DFT results

compound	space group	theory	remark	formation energy [eV per atom]	experiment
SmB5P	P4mm	PBE	-	-0.13	-
ordered InTe0.25Se0.25S0.5	No. 156	r²SCAN+D3(BJ)	doubtful: it includes the strain energy of another functional's geometry	-0.63	-
cubic barium lead oxide	No. 221	SCAN	doubtful: it includes the strain energy of another functional's geometry	-1.91	-
PbMg2SeTe2	No. 44	r2SCAN	-	-0.86	-
α-gallium sesquioxide	-	MS2	doubtful: it includes the strain energy of another functional's geometry	-1.88	Ga2O3 (β, C2/m): formation enthalpy = -260.3 kcal/mol (298 K)
VCo3Si4	No. 146	PBEsol	-	-0.56	-
GdScSi4	No. 119	r2SCAN	doubtful: it includes the strain energy of another functional's geometry	-0.46	-
ZnSnS2	P-6m2	rev-vdW-DF2	-	-0.52	-
WMoO6	P4/n	PBEsol	-	-2.11	-
ordered Ba0.5Ca0.5TiO3	No. 38	PBEsol	-	-3.22	-
SrAl2ZrO6	No. 123	LDA	doubtful: it includes the strain energy of another functional's geometry	-3.50	-
ordered PtSe0.5Te1.5	No. 2	WC	doubtful: it includes the strain energy of another functional's geometry	-0.41	-
ordered Zr0.5Hf0.5Si0.5Ge0.5	No. 47	PBE	-	-0.54	-
LaSb2As3	No. 187	r2SCAN	-	-0.39	-
MgB2ZrO6	No. 148	PBE	-	-2.82	-
Ti7Nb2	No. 187	optB86b-vdW	doubtful: it includes the strain energy of another functional's geometry	0.04	-
ordered Ta0.25Nb0.75P	No. 25	PBEsol	-	-1.09	-
In4PAs3	Amm2	LDA	-	-0.21	-
MgMnPt4	No. 140	PBE	-	-0.20	-
tetrataenite (FeNi)	-	PBE	-	-0.07	-
ordered Ge0.75Sn0.25	No. 65	MACE-MPA-0 (machine-learned potential)	-	0.19	-
Na2MnZnP2	No. 115	PBE	-	-0.44	-
ordered ZnSi0.5Ge0.5P2	No. 7	r2SCAN	-	-0.33	-
Li2H2SbCl	No. 6	PBEsol	doubtful: it includes the strain energy of another functional's geometry	-0.56	-
SnCu3O4	No. 156	PBEsol	doubtful	-0.59	-
Pb4SnSeTe4	P4mm	LDA	doubtful: it includes the strain energy of another functional's geometry	-0.14	-
GeScSbS4	No. 119	SevenNet-l3i5 (machine-learned potential)	-	-0.75	-
Ge2Sc2Te5	P-3m1	RPBE	doubtful: it includes the strain energy of another functional's geometry	-0.63	-
ZrPtGe	No. 215	PBEsol	-	-0.60	-
Ga3P2As	I-4m2	PET-OMat-S (machine-learned potential)	-	-0.38	-
BaFe2HfO6	No. 146	PBE	doubtful: it includes the strain energy of another functional's geometry	-2.24	-
Fe2PtNi	Cmmm	PBE	-	-0.14	-